Computed values

* HfSnS₄ [C2/m]: HSE06+D3(BJ) computed max. energy gap near E_F 1.059 eV, computed energy gap between occupied and unoccupied states 1.059 eV
* Cu₂ZnGeS₂Te₂ [C2], Br_S center, 1 in 8: HSE06 computed max. energy gap near E_F 0.419 eV, computed energy gap between occupied and unoccupied states 0.419 eV, total spin moment m_s of the cell 1 μB, largest local magnetic moment (spin contribution) 0.171 μB
* BiInSb₂Te₆ [Cm], Br_Te center (site 3 of 6), 1 in 18: HSE06+D3(BJ) computed max. energy gap near E_F 0.249 eV, computed energy gap between occupied and unoccupied states 0.000 eV
* Ca₃Y₃AgS₈ [R3̄m], neutral Ag_Y center, 30-atom cell: HSE06 computed max. energy gap near E_F 0.699 eV, computed energy gap between occupied and unoccupied states 0.419 eV
* Cd7HgS6Se2 [P3m1]: HSE06 computed max. energy gap near E_F 1.165 eV, computed energy gap between occupied and unoccupied states 1.165 eV
* Sr₄Sn₂PO₇ [Cm], middle pair: PBEsol (remark: doubtful: it relaxed to a cell whose proportions differ from the given one's by over 8%) computed max. energy gap near E_F 0.370 eV, computed energy gap between occupied and unoccupied states 0.370 eV
* MgPbSe₂ [R3m], Al_Mg center, 1 in 7: HSE06 computed max. energy gap near E_F 0.629 eV, computed energy gap between occupied and unoccupied states 0.000 eV
* Bi2O2Se [I4/mmm], Cd substituting for Bi, 1 in 10: r2SCAN computed max. energy gap near E_F 1.134 eV, computed energy gap between occupied and unoccupied states 0.000 eV
* In₅GaTeSe₅, neutral V_In center (site 3 of 5) in a sheet, 36-atom cell: r2SCAN computed max. energy gap near E_F 1.233 eV, computed energy gap between occupied and unoccupied states 0.000 eV
* Mg₂SiO₄ [P3̄m1], Be_Si center, 1 in 6: M08-SO (remark: doubtful) computed max. energy gap near E_F 4.444 eV; vs experiment: undoped Mg2SiO4 (forsterite, Pnma): band gap 8.7 eV (300 K, normal-incidence specular reflectance)
* CsKZnSn [P2₁/m], Ba_Cs center, 1 in 8: HSE06 computed max. energy gap near E_F 0.593 eV, computed energy gap between occupied and unoccupied states 0.000 eV
* LaAuS2 [R-3m], Cd substituting for Au, 1 in 7: PBEsol computed max. energy gap near E_F 1.294 eV, computed energy gap between occupied and unoccupied states 0.090 eV